First-principles data

When C4H10I3NOPb [No. 19] is calculated with r²SCAN shifted to the HSE06 gap + SOC, the refractive index at 589 nm (along a) is 2.32, the refractive index at 589 nm (along b) is 2.25 and the refractive index at 589 nm (along c) is 2.13.
We ran DFT (r2SCAN) on Y3Ga3AlGe2 [No. 189] and found that its formation energy is -0.63 eV/atom.
When Li5La5Si4N12 [No. 117] is calculated with DFT (r2SCAN), the field gradient Vzz (Si) is -2.03 ×10²¹ V/m² and the field gradient's asymmetry (Si) is 0.43.
When TaW [No. 2] is calculated with DFT (r2SCAN), the formation energy is -0.07 eV/atom.
When NbNi4Au [No. 216] is calculated with DFT (r2SCAN), the permittivity at 633 nm (ε1) is -5.1 and the permittivity at 633 nm (ε2) is 22.
When RbTlSb [C2/m] is calculated with r²SCAN+rVV10, the colour CIELAB (L*) is 69, the colour CIELAB (a*) is 2, the colour CIELAB (b*) is -5 and the colour CIELAB (C*) is 5.
We ran DFT (r2SCAN) on Sr4InGe3 [No. 25] and found that its electrons per atom (filled shells, Ge 4p) is 3.6 and its band centre from the Fermi level (filled shells, Ge 4p) is -1.96 eV.
We ran DFT (r2SCAN) on ScPdPtCu [No. 119] and found that its bulk modulus is 163 GPa.